Calculated properties

1. MgBeSe2 [I-42d]: G₀W₀@r2SCAN (with r2SCAN's spin-orbit coupling added) computed least direct gap by G0W0 with spin-orbit coupling 4.40 eV, computed excess of the least direct gap over the band gap by G0W0 with spin-orbit coupling 0.00 eV
2. chrysoberyl (beryllium aluminium oxide): G₀W₀@r2SCAN computed least direct gap by G0W0 with spin-orbit coupling 10.04 eV, computed excess of the least direct gap over the band gap by G0W0 with spin-orbit coupling 0.00 eV
3. Si3BC3P [R3m]: G₀W₀@r2SCAN computed least direct gap by G0W0 with spin-orbit coupling 3.36 eV, computed excess of the least direct gap over the band gap by G0W0 with spin-orbit coupling 1.43 eV
4. AlGeO3 [P21/c]: G₀W₀@r2SCAN (with r2SCAN's spin-orbit coupling added) computed least direct gap by G0W0 with spin-orbit coupling 7.36 eV, computed excess of the least direct gap over the band gap by G0W0 with spin-orbit coupling 0.00 eV
5. B2P2O7F2 [P-3]: G₀W₀@r2SCAN computed least direct gap by G0W0 with spin-orbit coupling 10.74 eV, computed excess of the least direct gap over the band gap by G0W0 with spin-orbit coupling 0.13 eV
6. Li5B3C11F2 [P3]: G₀W₀@r2SCAN computed least direct gap by G0W0 with spin-orbit coupling 1.00 eV, computed excess of the least direct gap over the band gap by G0W0 with spin-orbit coupling 0.02 eV
7. Tl2CdSiS4 [I-42m]: G₀W₀@r2SCAN (with r2SCAN's spin-orbit coupling added) computed least direct gap by G0W0 with spin-orbit coupling 1.88 eV, computed excess of the least direct gap over the band gap by G0W0 with spin-orbit coupling 0.03 eV